## ordered HfTiSb0.5As0.5 (I4mm, No. 107)
r2SCAN meta-GGA results
magnetization M: 0.00 μB per atom